## Cd3Y4Fe2 in P2/m, No. 10, at the lattice parameters of Mg3Y4Fe2
r2SCAN results
polycrystalline longitudinal elastic wave velocity v_l: 3.525 km s⁻¹
polycrystalline shear wave velocity: 1.962 km s⁻¹
elastic-constant Debye temperature T_D: 223.2 K

## Ga2AsSb in Aem2
r2SCAN results
atomic volume: 25.6 Å³ per atom

## TiNi5 in C2/m, No. 12
r2SCAN results
density of states within about 0.2 eV of the Fermi energy: 1.017 states/eV per atom

## CaMg2Au2 in I4/mmm
PBEsol results
calculated density: 7.329 g/cm^3
mean nearest-neighbour distance: 2.829 angstrom
cell parameter a: 4.205 angstrom
c lattice constant: 12.37 angstrom
mean Ca-site bond distance (CN = 16): 3.504 angstrom